DFT results

| Crystal | Space group | Case | Method | Remark | Result |
|---|---|---|---|---|---|
| RhCu3 | Immm | - | HSE06 | - | theoretical band gap E_g 0.00 eV |
| WNbSiC3 | P3m1 | (10-10)-plane biaxial strain: +0.8% | PBEsol | - | mean atomic volume 12.4 Å3/atom |
| Co2RuScC | P4/mmm | +2% biaxial (001) strain at constant perpendicular cell length | PBEsol+SOC | - | theoretical band gap E_g 0.00 eV |
| RuYNaH6 | F-43m | - | PBEsol | - | min. optical phonon freq. at Γ (imag. as negative) 174.5 cm^-1; one-third of the trace of the high-frequency dielectric tensor 5.539; orientationally averaged refractive index in the long-wavelength limit 2.354; optical birefringence (extraordinary minus ordinary) 0.000 |
| BaZn3Al | I4mm | - | PBEsol | - | E_form -0.18 eV/atom |
| In3Al3Fe4Mn2 | I4/mmm | - | HSE06 | doubtful: it relaxed to a cell whose proportions differ from the given one's by over 8% | E_form 0.03 eV/atom |
| Sn4Au2Pd | R-3m | under uniaxial strain of +1% in the [0001] direction | optB88-vdW | - | average DOS within approximately ±0.2 eV of the Fermi level 0.452 states/eV per atom; E_strained − E_unstrained 0.207 meV/atom; σ (uniaxial, tension positive) 0.344 GPa |
| In2VZr3C2 | P3m1 | - | PBEsol | - | elastic tensor component C33 240.6 GPa; elastic tensor component C44 86.04 GPa; polycrystalline Poisson's ratio ν (Hill average) 0.223; longitudinal sound speed in the polycrystalline material 5.929 km/s; transverse sound velocity v_t of the polycrystalline aggregate 3.539 km/s; θ_D from elastic constants 456.4 K |
| AlZn3La2 | Cm | - | PET-OMAD-S (machine-learned potential) | without LO-TO splitting | ω_max(Γ) 262 cm^-1 |
| ordered Hg0.2Zn0.8Te | R3m | - | DD-r2SCANH+SOC | - | theoretical smallest direct gap 1.141 eV |
| B3 BeSe | - | (001)-plane biaxial strain: +1.5% | PBEsol | - | min. optical phonon freq. at Γ (imag. as negative) 495.9 cm^-1; κ_l,avg (300 K) 100.8 W m⁻¹ K⁻¹; in-plane (⊥ c) lattice thermal conductivity at 300 K 101.6 W m⁻¹ K⁻¹; lattice thermal conductivity κ_L along c at 300 K 99.17 W m⁻¹ K⁻¹; mean phonon thermal conductivity κ_ph at 300 K, excluding phonon-isotope scattering 241.2 W m⁻¹ K⁻¹ |
| ordered Ba0.25Sr0.75S | P4/mmm | - | GW (G0W0@PBEsol) | - | theoretical smallest direct gap 3.678 eV |
| ZnLaGe | P4/nmm | - | PET-OMAD-S (machine-learned potential) | - | E_form -0.52 eV/atom |
| InHgRbBr6 | P312 | - | PBEsol | - | ε(0) 9.1 |
| Al4ZnCa | F-43m | - | PBEsol | - | min. optical phonon freq. at Γ (imag. as negative) 30.22 cm^-1 |
| In3GaTeS3 | Pm | +1% biaxial strain in the (001) plane | PET-MAD-S 1.6 (machine-learned potential) | - | E_strained − E_unstrained 0.776 meV/atom; mean in-plane stress (negative in compression) 0.461 GPa |